Computed values

Within BLYP+U+D4, MgZn3Se4 (space group Pm, no. 6) is found to have a total energy with respect to the Cm configuration with 42% unlike-atom pairs of -0.430 meV atom⁻¹. Si3GeC4 (space group P3m1) was studied in PET-MAD-S 1.6 (machine-learned potential), where its total energy with respect to the Cm configuration with 42% unlike-atom pairs equals 4.045 meV atom⁻¹.